Computed values

* (0001) face of AlN with three quarters of its outermost aluminum atoms bound to NH2 and the remainder to NH3, reacted hexafluoroacetylacetone (enol) (split into C5HF6O2 (with no bond to the surface) and H (on N)), coverage 1.00 × 10¹⁴ cm⁻²: r2SCAN on r2SCAN+rVV10 geometries (remark: the slab has an unscreened polarization field; other products may be lower) shift of the vacuum level by the adsorbate (relative to the adsorbate-free surface) 1.71 eV
* Sb_Si substitution at the CSL Σ5 (310)[001] symmetric tilt boundary in CaF2-structured NiSi2, X_Si substitutional at the GB, distance to GB plane 1.2 Å, one X atom per 0.92 nm²: r2SCAN meta-GGA (remark: not checked against measurements) segregation energy from a substitutional site in bulk NiSi2 (negative if bound) -0.92 eV